DFT results

With r2SCAN, we obtain for Fe incorporated on the In sublattice in c-In₂O₃ (6-coordinate In site, mean In–O bond length 2.19 Å, spin-only moments 4 μB (charge +1) and 5 μB (charge 0)) (remark: the host also self-traps holes; such energies were too low in their lab check) an E_opt (vertical), hole photoionization to the valence band from charge +1 of 1.65 eV.